DFT results

## h-BN (P63/mmc), interstitial H, at the measured lattice, charge 0, spin 1/2, about C3v symmetry, nucleus: B with 3 N at 1.44 to 1.45 Å, 2.43 Å from the atom with the most spin, mean of 3 alike
HSE06 results
remark: this charge is never the stable one; in a test radical the isotropic part was over 25% off the all-electron value
principal ¹¹B hyperfine coupling constant of smallest magnitude: 0.97 MHz
principal ¹¹B hyperfine coupling constant with the second-largest absolute value: -1.91 MHz
boron-11 HFC principal value (largest in magnitude): -2.84 MHz
core-polarization correction to the ¹¹B Fermi-contact hyperfine coupling: -0.21 MHz